DFT results

Task: estimate the HISS result for a nearest-neighbor H_{i}–S_{O} pair in baddeleyite-type HfO2 (O site, CN = 3 (Hf), d_avg = 2.08 Å, M = 1 μB (q = +2), 0 μB (q = +1)) (remark: it has rearranged away from the named sites; one charge is never the lowest (negative U); the host also self-traps holes; such values missed their lab check).
Answer: vertical PL energy, valence band hole captured by the defect at q = +1 0.62 eV and optical ionization energy (vertical) for hole detrapping from charge +2 3.42 eV